Calculated properties

Compound & Space group & Case & Method & Remark & Result \\
\hline
amorphous In-Ga-Zn oxide (In:Ga:Zn = 1:1:4) & - & Zn atom (bonded to 4 O at 1.89 to 2.02 Å), defect-free, quenched sample 4 & HSE06 on r2SCAN geometries & such values missed their lab check; a learned potential made the glass & zinc-67 quadrupolar coupling C_Q -13.9 MHz \\
BaAg2As2 & I4/mmm & geometry optimized at the r²SCAN level & LAK & - & ⟨vF⟩ 4.36 ×10⁵ m/s \\
H-covered Si(110) surface, apart from the reacting sites & - & reaction GeCl2(g) → GeCl2* (addition to dangling bonds; the Ge atom bridges the two sites) at two bonded surface atoms (bare Si and bare Si), periodic surface cell, 1.25 nm² & transition-state theory on r2SCAN+rVV10 & this method missed its lab check on barriers; a barrierless path may exist; a lower path may exist & log10 k_ads→TS (k in s⁻¹) at 400 °C 11.5; log10 k_ads→TS (k in s⁻¹) at 600 °C 11.7; log10 k_ads→TS (k in s⁻¹) at 800 °C 11.9; log10 k_ads→TS (k in s⁻¹) at 1000 °C 12.0 \\
B-doped wurtzite AlN with B on 4.17% of cation sites & - & (0001) thin film under -2% biaxial strain, one quasirandom Al46B2N48 supercell & LDA & the same calculation in r2SCAN+rVV10 missed its lab check & ε∞ (E ⊥ c) 4.44; optical dielectric constant along the c-axis 4.71 \\